At the PET-MAD-S 1.6 (machine-learned potential) level, HfTi$_{3}$N$_{2}$ (space group No. 38) (uniaxial strain ∥ [010]: -0.5%) shows a cell volume per atom of 13.0 Å³/atom.
According to PET-OMat-S (machine-learned potential), HfTiSi$_{4}$ (space group No. 22) has a cell volume per atom of 15.3 Å³/atom.
According to PBEsol+D3, In$_{4}$NPAs$_{2}$ (space group No. 6) (uniaxial strain ∥ [010]: -2.4%) has a cell volume per atom of 23.6 Å³/atom.
According to PBEsol, zinc-blende SiGe has a cell volume per atom of 21.2 Å³/atom.